Calculated properties

compound & symmetry & case & method & remark & result \\
\hline
SrTeO$_4$ & P2/c, No. 13 & (0 0 1)-oriented surface, 10.6 Å thick film & TPSS & doubtful: it includes the strain energy of another functional's geometry & surface energy 0.6 J/m2 \\
Cu$_3$AsS$_4$ & P-43m, No. 215 & substitutional Te on the S site, sublattice concentration 1/16 & DFT (LDA) & - & density of states within about 0.4 eV of the Fermi level 0.393 states/eV per atom \\
Ca$_3$Mg$_2$Al$_7$ & C2/m, No. 12 & (1 0 0)-oriented surface, 4.6 Å thick film & DFT (r2SCAN) & doubtful: it includes the strain energy of another functional's geometry & surface energy 0.9 J/m2 \\
V$_2$MoSi & Ama2, No. 40 & (1 1 0)-oriented surface, 3.8 Å thick film & PET-MAD-S 1.6 (machine-learned potential) & - & surface energy 2.8 J/m2 \\
GeO$_2$ & Pna2$_1$, No. 33 & (0 1 0)-oriented surface, 7.2 Å thick film & hybrid DFT (HSE06) & - & mean distance to the nearest neighbour 1.699 Å; distance between the film's outermost nuclei 6.340 Å; shortest distance between two atoms 1.619 Å \\
La$_2$Ir$_4$ZnGe$_3$ & P-4m2, No. 115 & neutral N interstitial, supercell size: 30 atoms & DFT (r2SCAN) & - & largest shift of a host atom 0.138 Å \\
MgCu$_2$SiS$_3$Se & Cm, No. 8 & substitutional Cl on the S site (site 1 of 2), sublattice concentration 1/15 & DFT (r2SCAN) & - & substitution energy 1.3 eV \\
Pb$_2$CdSeTe$_2$ & P3m1, No. 156 & - & DFT (LDA) & - & computed widest gap near the Fermi level 0.217 eV; computed gap between filled and empty levels 0.217 eV \\